Computed values

Q: What does r2SCAN give for BiMg2O2(AsO4) in Cmcm?
A: The electrons per atom (filled shells, As 4p) is 1.2, the band centre from the valence band top (filled shells, As 4p) is -4.60 eV, the electrons per atom (filled shells, O 2p) is 5.2 and the band centre from the valence band top (filled shells, O 2p) is -2.10 eV.